Calculated properties

Crystal, Case, Theory, Remark, Mean ICOHP before surface modification of the Al–F and Al–O backbonds that stay unbroken (surface Al that binds 1 of the added F atoms) [eV], Mean back-bond ICOHP after the modification step for surface aluminum bearing 1 added F (intact bonds to fluorine and oxygen only) [eV]
"rearranged form of fluorinated α-Al2O3(1-102), with terminal F and bridging F, after replacing 4.9 O per nm² by 2 F each", 1.22 nm² surface cell, r²SCAN+rVV10, "a rebuilt layer, which a real surface needn't reach; from a provisional projection", -5.37, -5.11